DFT results

Compound & System & Method & Remark & Removal energy (at the easiest site found, with any ligands taken from the surface) [eV] \\
\hline
GaN(0001) with 1.0 × 10¹⁴ HF/cm² adsorbed on an initial termination of 75% Ga–NH$_{2}$ and 25% Ga–NH$_{3}$ & removal of one surface atom as NH3(g), A = 1.05 nm² per surface cell & HSE06//r²SCAN+rVV10 & not checked against measurements; an upper bound; the polar slab has an unscreened field & 0.17 \\
germanium (110), monolayer hydrogen-terminated (one H per top Ge atom), after 2.2 H per nm² are replaced by bromine & removal of one surface atom as GeBr2(g), A = 1.36 nm² per surface cell & HSE06//r²SCAN+rVV10 & not checked against measurements; an upper bound & 3.65 \\